{"formula": "monoclinic YGaAl₄N₆", "sg": "Cm", "case": "neutral gallium-on-aluminum antisite defect (site 4 of 4), 36-atom supercell", "xc": "PBE0@PBE", "theoretical widest band gap in the vicinity of the Fermi level [eV]": 4.645, "theoretical gap between the highest occupied and lowest unoccupied levels [eV]": 4.645}
{"formula": "tetragonal CaSn₃Se₂S₂", "sg": "P4/mmm", "xc": "GGA-PBEsol", "bulk modulus [GPa]": 58}
{"formula": "(100)-oriented orthorhombic CaTiO₃ surface", "sg": "Pnma", "case": "10.9 Å thick film", "xc": "GGA-PBEsol", "average nearest-neighbor distance [Å]": 1.945, "z_max − z_min of the slab's atomic positions [Å]": 10.04, "min. internuclear distance [Å]": 1.761}
{"formula": "TiWGa6", "sg": "C2/m", "case": "(010) surface, 7.6 Å film", "xc": "GGA-PBE", "average nearest-neighbor distance [Å]": 2.644, "z_max − z_min of the slab's atomic positions [Å]": 6.110, "min. internuclear distance [Å]": 2.584}
{"formula": "(001)-oriented orthorhombic NiAl₂ surface", "sg": "Immm", "case": "8.0 Å thick film", "xc": "GGA-PBE", "density of electronic states g(E) within roughly 0.2 eV on either side of the Fermi level [states/eV per atom]": 0.571}
{"formula": "(100)-oriented tetragonal LaRhGe₃ surface", "sg": "I4mm", "case": "8.8 Å thick film", "xc": "PET-OMAD-S (machine-learned potential)", "surface energy γ [J/m²]": 0.9}
{"formula": "trigonal Ba₂MnCoO₆", "sg": "P3̄m1", "xc": "r²SCAN", "remark": "doubtful: the cell and its end members may not have kept one structure", "energy relative to the composition-weighted average of BaCoO₃ and BaMnO₃ in their P63/mmc forms [meV atom⁻¹]": 20.17}
{"formula": "cubic Cs₂NaScF₆", "sg": "Fm3̄m", "xc": "LDA", "unit cell dimension a [Å]": 8.584, "ρ [g/cc]": 4.701, "average nearest-neighbor distance [Å]": 2.238, "min. internuclear distance [Å]": 2.001, "observed": "a = 8.853 Å (cubic, perovskite-related)"}
{"formula": "awaruite (FeNi₃)", "xc": "PET-OMat-S (machine-learned potential)", "remark": "doubtful: the cell and its end members may not have kept one structure", "mixing energy relative to Fe and Ni in the Fm3̄m structure [meV atom⁻¹]": -110.5}
{"formula": "hexagonal CaCdGeP₂", "sg": "P6₃mc", "case": "cadmium-site aluminum, on 1 of 6 sublattice sites", "xc": "r²SCAN", "remark": "doubtful: it includes the strain energy of another functional's geometry", "substitution energy E_sub [eV]": -1.1}
{"formula": "GaAlAs2", "sg": "P3m1", "case": "(11-20) surface, 12.0 Å film", "xc": "SevenNet-l3i5 (machine-learned potential)", "surface energy γ [J/m²]": 0.6}
{"formula": "trigonal Cu₂Al₃", "sg": "P3̄m1", "case": "neutral oxygen interstitial defect, Cu-rich case, periodic cell with 30 atoms", "xc": "MACE-MPA-0 (machine-learned potential)", "energy of formation [eV]": -2.8}
{"formula": "trigonal TaSnSe₄", "sg": "P3̄m1", "xc": "vdW-DF2", "density of electronic states g(E) within roughly 0.4 eV on either side of the Fermi level [states/eV per atom]": 0.459}
{"formula": "cubic AgAu₇", "sg": "Fm3̄m", "xc": "r²SCAN+D3(BJ)", "density of electronic states g(E) within roughly 0.4 eV on either side of the Fermi level [states/eV per atom]": 0.270}
{"formula": "CdTiCl₆", "case": "titanium-site hafnium in a sheet, on 1 of 4 sublattice sites", "xc": "GGA-PBEsol", "unit cell dimension a [Å]": 6.458, "vertical distance between the top and bottom atoms [Å]": 2.885, "average distance from the dopant site to its 6 nearest neighbors [Å]": 2.454, "relative change in area per atom [%]": 0.866}
{"formula": "AgAlS2", "sg": "P3m1", "case": "P substituting for S (6-fold site), 5.56% P", "xc": "GGA-PBEsol", "unit cell dimension a [Å]": 3.498, "unit cell dimension c [Å]": 6.787, "average distance from the dopant site to its 6 nearest neighbors [Å]": 2.472, "ΔV/V (per-atom volumes) [%]": 0.405}
{"formula": "(010)-oriented monoclinic Ge₄Si₃C surface", "sg": "Cm", "case": "7.5 Å thick film", "xc": "GGA-PBEsol", "surface energy γ [J/m²]": 0.9}
{"formula": "1T-Nb₂CS₂", "sg": "P3̄m1", "case": "free-standing 2D crystal, thickness 1 layer", "xc": "PBE+D3(BJ)", "WF [eV]": 5.6}
{"formula": "cubic TaNbCo₄", "sg": "F4̄3m", "case": "cobalt-site nickel, on 1 of 16 sublattice sites", "xc": "GGA-PBEsol", "unit cell dimension a [Å]": 6.640, "average distance from the dopant site to its 6 nearest neighbors [Å]": 2.355, "ΔV/V (per-atom volumes) [%]": 0.129}
{"formula": "InGa2Al3Te6", "case": "Cd substituting for Ga in a sheet, 1 in 6", "xc": "GGA-PBEsol", "remark": "doubtful: the moment doesn't fit the electron count, so bands are partly filled on this k-mesh", "total magnetic moment per cell [μB]": 0.508, "max. atomic spin moment m_s [μB]": 0.110}
{"formula": "hexagonal WSTe", "sg": "P6̄m2", "case": "neutral tungsten vacancy (next to 6 Te), 36-atom supercell", "xc": "PBE+rVV10L", "theoretical gap between the highest occupied and lowest unoccupied levels [eV]": 0.000}
{"formula": "(110)-oriented B1 CsF surface", "case": "12.8 Å thick film", "xc": "GGA-PBEsol", "ionization energy [eV]": 5.2}
{"formula": "orthorhombic HfTiO₄", "sg": "Pmc2₁", "case": "titanium-site niobium, on 1 of 4 sublattice sites", "xc": "PBE0", "remark": "doubtful", "total magnetic moment per cell [μB]": 0.500, "max. atomic spin moment m_s [μB]": 0.140}
{"formula": "monoclinic LaCI", "sg": "C2/m", "xc": "PBE+D3(BJ)", "formation enthalpy [eV per atom]": -1.1}
{"formula": "trigonal LuF₃", "sg": "P3̄m1", "xc": "PBE+D3(BJ)", "cell volume per atom [Å³ per atom]": 14}
{"formula": "(100)-oriented tetragonal In₅As₂Sb₃ surface", "sg": "I4̄m2", "case": "4.6 Å thick film", "xc": "LAK", "ionization energy [eV]": 5.0}
{"formula": "rhombohedral SnTe", "sg": "R3̄m", "case": "free-standing 2D crystal, 2-layer-thick film", "xc": "HSEsol", "remark": "doubtful: the step to a band edge, which was taken from another method's bands, may not hold here", "ionization energy [eV]": 4.5}
{"formula": "(100)-oriented orthorhombic BaBiO₂Cl surface", "sg": "Cmcm", "case": "11.6 Å thick film", "xc": "r²SCAN+D3(BJ)", "surface energy γ [J/m²]": 1.0}
{"formula": "(100)-oriented monoclinic LiCuO₂ surface", "sg": "C2/m", "case": "5.0 Å thick film", "xc": "HSEsol", "theoretical lowest direct band-gap energy E_dir [eV]": 2.718}
{"formula": "Y2Sc2AlInN6", "sg": "C2", "xc": "GGA-PBE", "energy relative to the composition-weighted average of YScInN₃ and YScAlN₃ in their Imm2 forms [meV atom⁻¹]": 3.425, "hole eff. mass (directional harmonic avg.) [m0]": 0.507}
{"formula": "hexagonal La₃ScGe₃", "sg": "P6̄m2", "xc": "GGA-PBE", "elastic constant C44 [GPa]": 38.67, "ν_VRH": 0.294, "longitudinal acoustic velocity (polycrystalline average) [km/s]": 4.039, "transverse sound velocity v_t of the polycrystalline aggregate [km/s]": 2.183, "θ_D from elastic constants [K]": 236.4}
{"formula": "(010)-oriented monoclinic AlGa₃As₄ surface", "sg": "Cm", "case": "6.0 Å thick film", "xc": "LDA", "average nearest-neighbor distance [Å]": 2.420, "z_max − z_min of the slab's atomic positions [Å]": 4.413, "min. internuclear distance [Å]": 2.396}